Calculated properties

cubic In2O3, point defect V_In, charge +1, spin 1, on the In site with 6 O at a mean 2.19 Å, about C1 symmetry, nucleus: In with 6 O at 2.12 to 2.47 Å, 4.17 Å from the atom with the most spin, mean of 2 alike / PBEsol on HSE06 geometries (remark: a lower, rearranged state exists; the state is in doubt) / ¹¹⁵In nuclear quadrupole coupling constant 199 MHz / Voronoi spin population of the atom 0.000 electrons
InGaZnO4 in P2/m, Mn on Ga's site, Ga and Zn ordered in rows, charge +2, spin 1, about Cs symmetry, nucleus: In with 6 O at 2.13 to 2.28 Å, 3.61 Å from the atom with the most spin, mean of 2 alike / PBEsol on HSE06 geometries (remark: the sign means little, as η is near 1) / ¹¹⁵In nuclear quadrupole coupling constant 154 MHz